Benchmark for YIrSi (Pnma)

### Band gap
| source | value | notes |
|---|---|---|
| r2SCAN+rVV10 | 0.00 eV | calculated |
| r2SCAN+SOC | 0.00 eV | calculated |
| DFT (r2SCAN) | 0.00 eV | calculated |
| hybrid DFT (HSE06) | 0.00 eV | calculated |
| HSEsol | 0.00 eV | calculated |
| DFT (PBEsol) | 0.00 eV | calculated |
| TASK | 0.00 eV | calculated |
| DFT (PBE) | 0.00 eV | calculated |
| DFT (LDA) | 0.00 eV | calculated |
| expt. | 0 eV | a metal, no gap |

### Superconducting temperature
| source | value | notes |
|---|---|---|
| Eliashberg theory (on r2SCAN's linear response, with PBEsol's spin-orbit correction), by isotropic Eliashberg theory | 0 K | calculated |
| expt. | 2.7 K | - |